First-principles data

formula; space group; theory; volume [Å³/atom]
Ti3TaFe2NiIrAs4; #8; DFT (r2SCAN); 15.4
LiAg2Sb; P63/mmc; DFT (r2SCAN); 19.8